Computed values

amorphous InZnO_x (In/Zn = 1/5), O atom (neighbours Zn at 1.91 Å (which has 4 O), Zn at 1.99 Å (5 O), In at 2.16 Å (6 O), In at 2.28 Å (5 O)), defect-free, melt-quenched sample 5, broadened by 1 eV, energy scale aligned to the experimental peak of ZnO by r²SCAN with half a core hole (remark: such values missed their lab check; a learned potential made the glass) → O K-edge absorption threshold (taken at a cross-section of 0.25 Mb) 531.68 eV, O K-edge absorption centroid position in the 528–548 eV window 538.81 eV, photon energy of the 1st of 3 absorption maxima at the oxygen K edge 533.3 eV, photon energy of O K-edge absorption peak 2 of 3 539.2 eV, energy of the 3rd of 3 absorption maxima at the oxygen K edge 541.5 eV
Ga$_2$O$_3$ in the amorphous state, O atom (neighbours Ga at 1.84 Å (which has 4 O), Ga at 1.88 Å (5 O), Ga at 1.89 Å (4 O)), defect-free, melt-quenched sample 5, broadened by 1 eV, energy scale aligned to the experimental peak of ZnO by LAK with a full core hole on r²SCAN geometries (remark: such values missed their lab check; a learned potential made the glass) → O K-edge absorption threshold (taken at a cross-section of 0.25 Mb) 533.41 eV, O K-edge absorption centroid position in the 528–548 eV window 538.66 eV, photon energy of the 1st of 3 absorption maxima at the oxygen K edge 535.1 eV, photon energy of O K-edge absorption peak 2 of 3 537.9 eV, energy of the 3rd of 3 absorption maxima at the oxygen K edge 544.8 eV